DFT results

[rev-vdW-DF2] solid Fe(C6H6O)(CO)3 (C6H6O has SMILES C=c1ccoc1=C), P2/c molecular crystal with 4 formula units in the primitive unit cell (remark: this method missed its lab check on differences between like compounds): zero-point contribution to ΔH_sub = -3.0 kJ mol⁻¹